Calculated properties

Task: estimate the PBEsol result for a neutral Ba vacancy (site 2 of 2) in BaSb (P-62m) (36-atom cell).
Answer: calculated HOMO-LUMO gap 0.000 eV

Q: What does optB88-vdW give for PtAuAg2 (R-3m) (remark: doubtful: it includes the strain energy of another functional's geometry)?
A: The ΔE<sub>f</sub> is -0.03 eV/atom.